DFT results

Calculations on a Cl substitutional on N in h-boron nitride with DD-RSH-CAM yield a shortest Cl–B bond length, q = -2 of 1.84 Å and a chlorine displacement from the lattice site in the -2 charge state of 1.96 Å.